HSE06@PBE predicts that the (10-10) surface of 6H-ZnS (P63mc) (7.8 Å film) has an electron affinity of 3.89 eV. As measured, ZnS (phase not stated) has an electron affinity of 3.82 eV (300 K). PBEsol predicts that the (110) surface of MgAg2Al (Fm-3m) (6.9 Å film) (remark: doubtful: it includes the strain energy of another functional's geometry) has a surface energy of 1.01 J/m². PBEsol predicts that the (112̄0) face of millerite (nickel(II) sulfide) (thickness t = 18.8 Å) has a density of states within about 0.2 eV of the Fermi level of 0.451 states/eV per atom. PET-OMAD-S+D3(BJ) (machine-learned potential) gives the (110) face of zinc blende boron phosphide (#216) (thickness t = 16.0 Å) a surface energy of 2.71 J/m².